Calculated properties

Task: estimate the r²SCAN result for Sr2Ca2Bi2O(100) surface (Imm2) (7.2 Å thick).
Answer: computed band gap 0.00 eV

Q: What does HSE06 give for α-cristobalite-like carbon dioxide(001) surface (12.7 Å thick)?
A: The computed smallest direct gap is 7.850 eV.

Task: estimate the PET-OMat-S (machine-learned potential) result for silver(0001) surface (R-3m) (4.7 Å thick).
Answer: surface energy 0.70 J/m2
As measured, Ag (Fm-3m) has a mean surface energy of 1.14 J/m² (crystal-vapor).

Task: estimate the r²SCAN+rVV10 result for VMo2NbO8 (Pmmm) (remark: doubtful).
Answer: density of states within about 0.4 eV of the Fermi level 0.563 states/eV per atom

Q: What does BLYP give for Pt3Au2Ag (Amm2)?
A: The density of states within about 0.2 eV of the Fermi level is 0.446 states/eV per atom.

Task: estimate the rev-vdW-DF2 result for MoSeTe (P-3m1).
Answer: lattice constant a 3.418 Å, lattice constant c 13.56 Å, density 7.322 g/cm³, mean distance to the nearest neighbour 2.610 Å and mean spacing of the layers 6.779 Å

Q: What does rev-vdW-DF2 give for a neutral vacancy on the palladium sublattice in PdSeS (Pca21) (24-atom cell, μ_i = μ_i(pure element))?
A: The formation energy is 1.41 eV.

Q: What does MACE-MPA-0 (machine-learned potential) give for Ta4NbVC2N4 (P3m1) (remark: doubtful: the cell and its end members may not have kept one structure)?
A: The energy of mixing from Ta2NbCN2 and Ta2VCN2 in the P3m1 structure is 5.144 meV/atom.